Computed values

Au3Ag5Rh in Imm2, no. 44 by PET-OMat-S (machine-learned potential) => formation energy 0.01 eV/atom
SrTeO4 in Pbcn, (100) surface, 8.4 Å film by HISS => calculated E_gap 4.05 eV
MoW3V3 in P-1, no. 2, Re-on-Mo substitution, 1 in every 4 substituted by DFT (LDA) (remark: doubtful: it includes the strain energy of another functional's geometry) => substitution energy E_sub -0.55 eV
GaZn2CaSi in I-4m2, no. 119, Au-on-Ga substitution, 1 in every 5 substituted by DFT-HSE06 => mean density of states in a window of roughly ±0.4 eV centred on EF 0.215 states/eV per atom